* HfZr2Pt3Al3 in Amm2, no. 38: PET-MAD-S 1.6 (machine-learned potential) (remark: doubtful: it relaxed to a cell whose proportions differ from the given one's by over 8%) formation enthalpy -1.14 eV per atom
* HgZnSe2 in I-42d: r²SCAN formation enthalpy -0.54 eV per atom
* B20 RuGe in P213: PET-OMAD-S (machine-learned potential) formation enthalpy -0.33 eV per atom
* SrZrO3 in Imma, no. 74: GGA-PBEsol formation enthalpy -3.41 eV per atom; vs expt.: SrZrO3 (Pnma): formation enthalpy = -1767.3 kJ/mol, or -3.6634 eV/atom (298 K)
* AcOH in R-3m, no. 166: r²SCAN (remark: doubtful: it includes the strain energy of another functional's geometry) formation enthalpy -2.39 eV per atom
* trigonal Na3InCl6 in P-31c: SevenNet-l3i5 (machine-learned potential) formation enthalpy -1.58 eV per atom
* ordered Cd0.25Zn0.75S0.75Te0.25 in Cm, no. 8: HSE formation enthalpy -0.75 eV per atom
* Mg3Pd in P63/mmc: SevenNet-0 (machine-learned potential) formation enthalpy -0.40 eV per atom
* BaNiO2 in Cmcm, no. 63: HSE (remark: doubtful: it includes the strain energy of another functional's geometry) formation enthalpy -2.03 eV per atom
* CoCu3Ni in Cm, no. 8: PET-OMat-S (machine-learned potential) formation enthalpy 0.10 eV per atom
* HfNb3CN2 in Imm2, no. 44: DFT-LDA (remark: doubtful: it includes the strain energy of another functional's geometry) formation enthalpy -1.36 eV per atom
* V2Mo2Al3 in R-3m, no. 166: HSE (remark: doubtful: it includes the strain energy of another functional's geometry) formation enthalpy -0.26 eV per atom